DFT results

bare Mo(110) versus β-Si3N4(0001) with 6.0 OH and 6.0 NH per nm², initial uptake of Mo(CO)6 with no inhibitor, precursor at 10 Pa | transition-state theory on rev-vdW-DF2//r²SCAN+rVV10 (no better than guessing on published processes) (remark: this method missed its lab check on sticking probabilities; first steps on ideal surfaces, not a film's selectivity; the slab has a lower form; this approach missed its lab check on selectivity; uptake on Mo(110) may be too high) | log10 of the uptake rate on Mo(110) over that on hydroxylated Si3N4 (150 °C): 17.1 | log10 of the uptake rate on Mo(110) over that on hydroxylated Si3N4 (250 °C): 14.6 | log10 of the uptake rate on Mo(110) over that on hydroxylated Si3N4 (350 °C): 12.8